First-principles data

Crystal & System & Theory & Remark & Core-level C 1s binding energy (from the Fermi level, calibrated to one measured line) [eV] \\
\hline
bare (0001)-oriented ruthenium surface & C atom (bonded to H and 2 C; one of 2 alike) of intact adsorbed PhSH, adsorbed at an areal density of 0.99/nm² & PBEsol ΔSCF on r²SCAN+rVV10 geometries & its lab check passed, but had no case like this; at best metastable, as a reacted form is lower & 284.62 \\